Computed values

[r2SCAN] LiNbO2 (space group P63/mmc), temperature: 300: κ_L,c(300 K) from DFT (r2SCAN) + phonon BTE = 5.29 W/(m·K)
[r2SCAN+rVV10] Cs2PdSe16 (space group P-4b2, tetragonal), temperature: 300: κ_L,c(300 K) from DFT (r2SCAN) + phonon BTE = 0.23 W/(m·K)
[r2SCAN] TlPbTa2O5F3 (space group P2_1/c, monoclinic), temperature: 300: κ_L,c(300 K) from DFT (r2SCAN) + phonon BTE = 0.81 W/(m·K)
[r2SCAN] Cs2CuNbTe4 (space group Pca2_1, orthorhombic), temperature: 300: κ_L,c(300 K) from DFT (r2SCAN) + phonon BTE = 0.19 W/(m·K)
[r2SCAN] θ-Al2O3, temperature: 300: κ_L,c(300 K) from DFT (r2SCAN) + phonon BTE = 34.96 W/(m·K), r2SCAN lattice thermal conductivity to linear CTE ratio κ_L/α at 300 K = 8.38 MW/m [observed: Al2O3 (sapphire, R-3c): thermal conductivity = 40 W/(m K) (single crystal, along c, 298 K)]
[r2SCAN] BaPTe3 (space group P2_1/c, monoclinic), temperature: 300: κ_L,c(300 K) from DFT (r2SCAN) + phonon BTE = 0.58 W/(m·K)
[r2SCAN] Cu3In3Se2S4 (space group P-4m2, tetragonal), temperature: 300: κ_L,c(300 K) from DFT (r2SCAN) + phonon BTE = 5.59 W/(m·K)
[r2SCAN+rVV10] Ag2CdGeTe4 (space group I-4, tetragonal), temperature: 300: κ_L,c(300 K) from DFT (r2SCAN) + phonon BTE = 0.73 W/(m·K)
[r2SCAN] Ba2Ge (space group Fm-3m, cubic), temperature: 300: κ_L,c(300 K) from DFT (r2SCAN) + phonon BTE = 2.24 W/(m·K)
[r2SCAN+rVV10] Cs2Si2Te2Se3 (space group P2_13, cubic), temperature: 300: κ_L,c(300 K) from DFT (r2SCAN) + phonon BTE = 0.19 W/(m·K)
[r2SCAN] WFeSn (space group F-43m, cubic), temperature: 300: κ_L,c(300 K) from DFT (r2SCAN) + phonon BTE = 21.04 W/(m·K)
[r2SCAN] half-Heusler TiPtGe (space group F-43m), temperature: 300: κ_L,c(300 K) from DFT (r2SCAN) + phonon BTE = 27.16 W/(m·K), relative increase in r²SCAN κ_lat at T = 300 K on removing phonon-isotope scattering = 3.5 %
[r2SCAN+rVV10] MgAs4 (space group P4_12_12, tetragonal), temperature: 300: κ_L,c(300 K) from DFT (r2SCAN) + phonon BTE = 2.84 W/(m·K)
[r2SCAN] BeB7As7Te (space group Pmm2), temperature: 300: κ_L,c(300 K) from DFT (r2SCAN) + phonon BTE = 53.47 W/(m·K), relative increase in r²SCAN κ_lat at T = 300 K on removing phonon-isotope scattering = 15.4 %
[r2SCAN+rVV10] ordered In0.25Ga0.75As (space group I-42m, tetragonal), temperature: 300: κ_L,c(300 K) from DFT (r2SCAN) + phonon BTE = 20.94 W/(m·K), increase in lattice thermal conductivity on isotopic purification at 300 K (dispersion-corrected r2SCAN) = 0.8 %
[r2SCAN] PaNb3O6 (space group R-3), temperature: 300, grain: 50: κ_L,c(300 K) from DFT (r2SCAN) + phonon BTE = 8.96 W/(m·K)